An ordered monolayer of the carboxylic acid C12H22O2 (R-COOH → RCOO* + ½ H2, R = undec-10-enyl) on unmodified ruthenium (0001) (molecules packed at 4.54 per nm², 2 to a cell) was studied in rev-vdW-DF2 (remark: this kind of calculation missed its lab check), where its monolayer thickness (top atom of the uncoated surface to top atom of the molecules, excluding H) equals 13.6 Å.
Within ωB97M-V/SMD//B3LYP-D4 with no outer waters, the aqueous conversion of [Ru(C2H3O2)2(H2O)4] (octahedral, singlet, ligand bound by 2 carboxyl O) to [Ru(C2H3O2)2(H2O)3] (octahedral, singlet, ligand bound by 3 carboxyl O) (balanced by liquid water; ligand, in any protonation state: acetate) (remark: not checked against measurements) is found to have a standard Gibbs free energy change at 25 °C of 8.5 kJ mol⁻¹.
Within optB88-vdW//rev-vdW-DF2, Si$_{2}$Cl$_{6}$ adsorbed on the PF$_{3}$-precovered Si-terminated Mo$_{3}$Si(110) surface (3.0 PF$_{3}$/nm²) (simulation cell of 1.35 nm² in the surface plane) (remark: the same calculation in rev-vdW-DF2 missed its lab check on clean surfaces; it binds differently on the clean surface) is found to have a weakening of adsorption relative to the clean surface (positive if weaker) of -0.12 eV.
Within DFT (r2SCAN), a Ga atom (bonded to 5 O; 3.66 Å from the defect) at interstitial H (charge +1; as a hydroxyl; nearest metals Zn at 2.4 Å, In at 2.7 Å, In at 2.8 Å, Zn at 2.9 Å and Ga at 3.2 Å) in amorphous phase of In-Ga-Zn-O with 1:4:1 cation stoichiometry (remark: not checked against measurements; a learned potential made the glass; without the cell's charged background, about 0.2 eV higher per unit of positive charge; with the core hole its sign may differ) is found to have a Ga 1s binding energy shift in the initial-state approximation, relative to the Ga mean in the pristine film of -0.63 eV and a ΔE$_{B}$(Ga 1s, initial state) with respect to the same site in the defect-free cell of 0.06 eV.
Within PBEsol ΔSCF on r²SCAN+rVV10 geometries, a C atom (bonded to 3 H and Ga; one of 3 alike) of intact adsorbed GaMe3 on hydroxylated anatase TiO$_{2}$(001) surface (4.7 terminal OH/nm²) (θ = 0.78 nm⁻²) (remark: its lab check passed, but had no case like this; the real surface's full reconstruction is left out) is found to have a C 1s core ionization energy (relative to the vacuum level of the surface with no adsorbate, calibrated using one experimental peak) of 288.61 eV.
A Ti atom (bonded to 4 I, and to 4 Mo of the surface) of intact adsorbed TiI4 on bare Mo(110) (coverage 0.89 per nm²) was studied in r²SCAN ΔSCF on r²SCAN+rVV10 geometries (remark: not checked against measurements; partly dissociated, with a bond stretched by over 18%; at best metastable, as a reacted form is lower; less sure for a transition metal in a compound), where its core-level Ti 2p3/2 binding-energy shift (relative to Ti bonded to 4 I in gaseous titanium tetraiodide, after adding the adsorbate-free surface's work function) equals -4.67 eV, its initial-state part of the Ti 2p3/2 shift (relative to Ti bonded to 4 I in gaseous titanium tetraiodide, after adding the adsorbate-free surface's work function) equals -1.96 eV and its final-state (screening) part of the Ti 2p3/2 shift (relative to Ti bonded to 4 I in gaseous titanium tetraiodide, after adding the adsorbate-free surface's work function) equals -2.71 eV.
HF$_{2}$⁻-induced cleavage of the Si-C bond of SiF$_{3}$-CH$_{2}$OH in water (cluster model of an as-deposited or plasma-treated low-k film) (with 3 extra explicit water molecules and 1 M etchant, via an associative route) was studied in ωB97M-V/C-PCM//B3LYP-D4 (remark: this method missed its lab check), where its Δ‡G at 25 °C (greatest increase from the reactants or any preceding local minimum) equals 106.9 kJ mol⁻¹ and its lg(k/s⁻¹) per bond from Eyring theory at 25 °C and c(etchant) = 1 mol/L equals -5.9.
Within PW6B95-D3(BJ)//ωB97X-D3(BJ), the pre-reactive complex for gas-phase ligand exchange between NbI$_{5}$ and Al(C$_{2}$H$_{5}$)$_{3}$ to form Nb(C$_{2}$H$_{5}$)I$_{4}$ and Al(C$_{2}$H$_{5}$)$_{2}$I (spin singlet) (remark: not checked against measurements) is found to have an enthalpy relative to the separated reactants at 298 K of -55.0 kJ mol⁻¹.
Within RPBE on r²SCAN geometries, vacancy-mediated migration of Ti in hexagonal TaB$_{2}$ (tantalum diboride) in P6/mmm (on the Ta sublattice, in a pair with one Ta vacancy) (remark: not checked against measurements) is found to have an E$_{b}$(solute–vacancy), with E$_{b}$ > 0 for attraction of -0.02 eV.
The reaction Ga(C2H5)* + F* + Zn(C2H5)2(g) → Ga(C2H5)2* + ZnF(C2H5)(g) at a top Ga atom (originally bonded to 5 F) on GaF$_{3}$ (amorphous) (lateral cell area of 1.39 nm²) was studied in ωB97M-V//r²SCAN+rVV10 (remark: not checked against measurements; a state may be metastable; one site of one small amorphous model), where its reaction energy of the ligand's uptake equals 0.53 eV.
the homogeneous gas-phase protolytic reaction between SnH$_{3}$(CH$_{3}$) and H$_{2}$ producing SnH$_{4}$ and CH$_{4}$ was studied in transition-state theory with Eckart tunneling on CCSD(T)//ωB97X-D3(BJ) (remark: the same calculation in ωB97M-V missed its lab check on rates; its basis overbinds saddles with such heavy atoms, so the barrier is probably too low), where its log10 rate constant (cm3 molecule-1 s-1, 100 °C, high-P limit) equals -50.4, its log10 rate constant (cm3 molecule-1 s-1, 200 °C, high-P limit) equals -43.5, its log10 rate constant (cm3 molecule-1 s-1, 300 °C, high-P limit) equals -38.2 and its log10 rate constant (cm3 molecule-1 s-1, 400 °C, high-P limit) equals -34.3.
Vacancy-mediated migration of Ca in orthorhombic NiSi (nickel monosilicide) in Pnma (Si sublattice, paired with V_Si, lattice parameters b < a < c) was studied in RPBE on r²SCAN geometries (remark: the same calculation in r2SCAN missed its lab check; an upper bound), where its extrinsic diffusion activation energy (fixed vacancy concentration) equals 0.74 eV.
a Si dangling bond (backed by three Si) with B in place of the Si near the interface of nitrided SiO2 on Si(001) (Si side of interface 1, d = 1.4 Å) was studied in HISS (remark: one site in one model; shallow levels aren't counted), where its ground-state charge state in the p-type limit (E$_{F}$ at the Si VBM) equals 0.00 e and its thermodynamically stable charge state for E$_{F}$ at the Si CBM equals -1 e.
A Sr substitutional on Si (SrSi) in zinc-blende GeSi (ordered model, charge state 0, off-center Sr after relaxation, akin to a vacancy–interstitial complex) was studied in hybrid DFT (HSE06) (remark: rough, as its electronic state depends on the k-points; rough, as an atom is too loosely held to be harmonic), where its Sr self-force constant along the softest principal axis equals 3.5 eV/Å², its on-site force constant of Sr along the intermediate principal axis equals 6.0 eV/Å² and its Sr self-force constant along the stiffest principal axis equals 9.9 eV/Å².
A Zn atom (bonded to 3 O at 1.84 to 1.97 Å) in amorphous In-Zn oxide (In:Zn = 1:5) (defect-free, quenched sample 6) was studied in DFT (r2SCAN) (remark: such values missed their lab check; a learned potential made the glass), where its C_Q (e²qQ/h) of ⁶⁷Zn equals 51.4 MHz and its EFG tensor asymmetry equals 0.56.
The O primary knock-on atom (PKA) in Si$_{2}$N$_{2}$O (disilicon dinitride oxide) (sinoite lattice with c < b < a, 2-fold Si-coordinated site, cell size 200 atoms, temperature 0 K, [-0.15 1 0.99] knock-on, 64° off the vector to a bonded neighbour, O atom 3.3 Å ahead with a lateral offset of 0.7 Å) was studied in r²SCAN molecular dynamics, where its largest single-atom E$_{kin}$ excluding the struck atom, following a recoil of 11.9 eV equals 2.3 eV, its largest single-atom E$_{kin}$ excluding the struck atom, following a recoil of 14.3 eV equals 3.0 eV, its largest single-atom E$_{kin}$ excluding the struck atom, following a recoil of 15.7 eV equals 3.0 eV and its largest single-atom E$_{kin}$ excluding the struck atom, following a recoil of 17.2 eV equals 3.3 eV.
Ga on Zr's site in monoclinic ZrO2 in P21/c (charge +2, spin 3/2, about C1 symmetry, nucleus: O with 2 Zr at 2.05 to 2.11 Å and 1 O at 2.30 Å, 3.07 Å from the atom with the most spin) was studied in hybrid DFT (HSE06) (remark: a lower, rearranged state exists), where its ¹⁷O principal hyperfine coupling constant (smallest in magnitude) equals 17.1 MHz, its oxygen-17 hyperfine interaction tensor eigenvalue with the middle absolute value equals 17.9 MHz, its largest-magnitude principal value of the ¹⁷O hyperfine tensor equals -83.0 MHz and its core-polarization contribution to the ¹⁷O isotropic hyperfine coupling constant equals 28.9 MHz.
Within ωB97M-V/C-PCM//B3LYP-D4, the breaking of the Al-As bond in a cluster model of AlAs, AlCl2(H2O)-AsH2, on reaction with HBr in the aqueous phase (microsolvated by 3 additional H2O, c(preassociated etchant) = 1 mol/L, direct path without an adduct) (remark: this method missed its lab check; the change with temperature is unreliable; another path, with a much lower barrier, may be taken instead; the metal has fewer neighbors than in many solids, so may react far more easily than its film; the metal may hold too few waters; ωB97M-V's barriers on metals are below measured ones) is found to have a log₁₀(k$_{TST}$/s⁻¹) per bond (80 °C, [preassociated etchant] = 1 M) of 6.7.
hexagonal AuSn in P6$_{3}$/mmc (NiAs structure, sheared on the (0001) plane in the [2-1-10] direction, all other stresses zero) was studied in DFT (r2SCAN), where its change in volume when sheared to 1.4% strain equals 0.0 %, its change in volume when sheared to 3.5% strain equals 0.1 %, its change in volume when sheared to 7% strain equals 0.3 %, its change in volume when sheared to 10.5% strain equals 0.7 % and its change in volume when sheared to 14% strain equals 1.3 %.
The recoil ejection of InF from the surface of HF-modified a-InGaZnO$_{4}$ (7.7 HF per nm² added to the bare surface) (InF launched outward along the surface normal with 8.361 eV, all its atoms moving at one velocity, 3 In-O and 2 In-F surface bonds, In 1.80 Å below the highest atom, 1.16 nm² cell at 0 K, single run) was studied in r²SCAN molecular dynamics (remark: may be off, as the trajectory didn't conserve energy well; a learned potential made the glass), where its ΔE$_{pot}$(t = 238.3 fs) equals 6.45 eV, its ΔE$_{pot}$(t = 301.3 fs) equals 6.68 eV and its ΔE$_{pot}$(t = 395.8 fs) equals 6.42 eV.
an Ni atom dissolved interstitially in amorphous La$_{2}$O$_{3}$ (ground-state site in each structural model, averaged over models) was studied in DFT (r2SCAN) (remark: not checked against measurements; a learned potential made the glass), where its (+3/+2) CTL above the VBM equals 0.54 eV and its (+2/+1) CTL above the VBM equals 1.69 eV.
Interstitial N (N$_{\mathrm{i}}$) in trigonal Ni$_{2}$Al$_{3}$ in P-3m1 (ground-state site, N source gas: N$_{2}$) was studied in r²SCAN+rVV10 on rescaled r²SCAN geometries (remark: not checked against measurements; the lowest interstitial has a host atom off its site, which may take a high barrier to reach; in the undisturbed crystal it would dissolve less, bind to vacancies more strongly and perhaps move faster), where its heat of solution without zero-point correction equals 0.53 eV and its ZPE-corrected solution energy (ZPE from r2SCAN) equals 0.54 eV.
An H atom (of a hydroxyl; nearest O at 0.996 and 1.60 Å; its O has Ga at 1.87 Å (which has 4 O), In at 2.16 Å (5 O)) at interstitial H (charge +1; as a hydroxyl; nearest metals Ga at 2.3 Å, Ga at 2.5 Å, In at 2.7 Å, In at 2.8 Å and Ga at 3.3 Å) in amorphous In-Ga oxide (In:Ga = 1:1) was studied in DFT (r2SCAN) (remark: such values missed their lab check, which had only other elements; a learned potential made the glass; includes a lasting rearrangement of the glass), where its ²H quadrupolar coupling constant (C_Q) equals 0.199 MHz and its EFG tensor asymmetry equals 0.10.
interstitial O near the interface of amorphous HfO2 on amorphous InGa3Zn2O8 (4.1 Å into the amorphous HfO2 from interface 2, bonded to 2 Hf + 1 O at charge 0, bonded to 5 Hf at charge -2) was studied in HISS (remark: one site in one model; not converged with the cell's size; its depth differs with its charge; the same calculation in HSE06 missed its lab check), where its U_eff = E(q+1) + E(q−1) − 2E(q) at q = -1 equals -0.70 eV.